DFT results

r2SCAN+D3(BJ) predicts that a sheet of Ga2TeSe (remark: doubtful) has a CBM depth below vacuum of 3.60 eV.
DFT-PBEsol gives a 2D sheet of WCrO₆ (remark: doubtful) a CBM depth below vacuum of 6.94 eV.
rSCAN gives a 2D sheet of SnGeSeTe (+0.8% uniaxial strain along a shortest lattice vector) (remark: doubtful) a CBM depth below vacuum of 3.30 eV.
DFT-PBEsol predicts that a 2D sheet of PtTe₂ has a CBM depth below vacuum of 4.08 eV.
DFT-r2SCAN gives a 2D sheet of GeTe (+1% biaxial strain in its plane) a CBM depth below vacuum of 3.40 eV.
DFT-PBE gives a 2D sheet of Bi₂ScSbSe₂Te₄ (+6% biaxial strain in its plane) (remark: doubtful) a CBM depth below vacuum of 5.02 eV.
DFT-PBEsol gives a sheet of WMoS4 a CBM depth below vacuum of 4.05 eV.
DFT-r2SCAN predicts that a 2D sheet of CdI₂ (+2% biaxial strain in its plane) has a CBM depth below vacuum of 3.84 eV.
DFT-PBEsol predicts that a 2D sheet of AlFeP₂S₆ (+2.4% uniaxial strain along a shortest lattice vector) has a CBM depth below vacuum of 4.41 eV.
MS2 gives a 2D sheet of BiSbTe₃ a CBM depth below vacuum of 4.49 eV.
MS2 predicts that a sheet of Sb2Se3 has a CBM depth below vacuum of 4.95 eV.
DFT-r2SCAN predicts that a 2D sheet of PbBi₂Te₄ has a CBM depth below vacuum of 4.38 eV.